| Crystal | Symmetry | System | Functional | Remark | Result | experimental value |
|---|---|---|---|---|---|---|
| TiNbBa₂O₆ | P4/mmm | neutral O-site vacancy (V_O) (next to 2 Nb), cell size N_atoms = 30 | GGA-PBEsol | - | mean outward shift of the defect site's first shell of neighbours 0.035 Å; largest shift of a host atom 0.053 Å | - |
| ordered In₀.₅Al₀.₅N(100) slab | Pna2₁ | t_film = 8.6 Å | GGA-PBE | - | ionization energy 5.2 eV | - |
| Mg2YB6 | P2/m | - | GGA-PBEsol | - | density of states within about 0.4 eV of the Fermi level 0.203 states/eV per atom | - |
| NbSe2 | P63/mmc | neutral Se vacancy (site 1 of 2), 36-atom cell, Nb-rich | PBE+D3(BJ) | - | formation energy 1.0 eV | - |
| zincblende GaN(110) slab | F4̄3m | t_film = 6.4 Å | PBE0@PBE | - | electron affinity 3.7 eV | GaN (P63mc): electron affinity 4.1 eV (n-type) |
| Ba2ZrTiO6 | Fm-3m | neutral Ti vacancy, 40-atom cell, from the pure elements | GGA-PBE | doubtful: it includes the strain energy of another functional's geometry | formation energy 14.9 eV | - |
| SnPtS4 | C2/m | As substituting for S (next to 2 Pt and 1 Sn), 1 in 24 | mBJ | - | calculated widest gap near the Fermi level 0.660 eV; calculated gap between filled and empty levels 0.446 eV | - |
| VNb | - | (010)-oriented film, ~14 Å thick ({110} of the parent cubic lattice), outermost V replaced by W | GGA-PBE | - | work function 4.7 eV | - |